Calculated properties

r2SCAN gives O_C (site 1 of 2) in Ti6C3N2 (C2/m) (site fraction 1/9) a density of states within about 0.4 eV of the Fermi level of 0.339 states/eV per atom.
HSE06 predicts that a neutral P vacancy (site 3 of 4) in In2PAs (P3m1) (48-atom cell, from the pure elements) (remark: doubtful: it includes the strain energy of another functional's geometry) has a formation energy of 3.04 eV.
LDA gives NbIrCo (10-10) (P6_3/mmc) (film thickness 10.9 Å) a density of states within about 0.2 eV of the Fermi level of 0.745 states/eV per atom.
WC predicts that Sc2Pd3PtZn3 (Cm) (remark: doubtful: it includes the strain energy of another functional's geometry) has an energy of mixing from Sc2Pt4Zn3 and Sc2Pd4Zn3 in the C2/m structure of -8.540 meV/atom.
HSE06 predicts that I substituting for Br in vacancy-ordered double perovskite Cs2TeBr6 (Fm-3m) (1 in 24) has a lattice constant a of 11.23 Å, a mean distance from the doped site to its nearest neighbour of 2.901 Å and a change in volume per atom of 1.146 %.
HSE06 predicts that Si_As (site 3 of 5) in In2Al4PAs5 (Cm) (site fraction 1/15) has a calculated widest gap near the Fermi level of 1.430 eV and a calculated gap between filled and empty levels of 0.000 eV.
r2SCAN predicts that a neutral Se vacancy (next to 2 Cu, 1 Rh and 1 Se) in Cu2RhSe4 (P2/m) (28-atom cell) has a density of states within about 0.4 eV of the Fermi level of 0.440 states/eV per atom.
PBEsol gives Sr4Cu2Al3 (110) (C2/m) (film thickness 7.8 Å) a density of states within about 0.2 eV of the Fermi level of 0.807 states/eV per atom.
LDA predicts that Vac_S^{×} (2-fold site) in Tl2Sn2S3 (C2/c) (28-atom simulation cell, with respect to the elemental phases) (remark: doubtful: it includes the strain energy of another functional's geometry) has a formation energy of 2.26 eV.
PET-OMAD-S (machine-learned potential) predicts that Ag2CuInSe4 (100) (I-42m) (film thickness 10.7 Å) has a surface energy of 0.38 J/m2.
r2SCAN+SOC predicts that the (110) surface of Mg5ZnGa4 (P4/mmm) (4.7 Å film) has a work function of 3.96 eV.
r2SCAN+D3(BJ)-ATM+SOC predicts that the (100) surface of In2PSb (C2) (10.9 Å film) has an ionization energy of 4.94 eV.
PBEsol gives a thin (110)-oriented layer of Cs2RbScF6 (approximately 13 Å thick, indexed in the ordered unit cell, with Cl on the outermost F sites) a mean distance to the nearest neighbour of 2.322 Å, a height between the outermost atoms of 13.25 Å and a distance from a replaced site to the nearest atom of the rest of the film of 2.433 Å.
r2SCAN predicts that Ti2In2N (11-20) (R-3m) (film thickness 6.2 Å) has a work function of 3.67 eV.
HSE06 predicts that the (11-20) surface of Cu3Al4 (R-3m) (7.0 Å film) has a calculated band gap of 0.00 eV.
PBEsol gives Fe3Al2Ge (P6_3/mmc) a bulk modulus of 179 GPa.